Computed values

compound  case  method  interatomic O-Cu distance in the activated complex (bond made by the reaction) [Å]  interatomic H-O distance in the activated complex (bond made by the reaction) [Å]  H-O separation at the saddle point (bond broken in the reaction) [Å]  lower bound on the imaginary frequency of the transition state [cm-1]
Cu2O(111) at zero adsorbate coverage  ligand transfer O* + Hacac → O-H* + acac*, which hands acac to a top Cu atom (originally bonded to 1 O), 1.24 nm² cell  r2SCAN+rVV10  1.83  1.19  1.22  387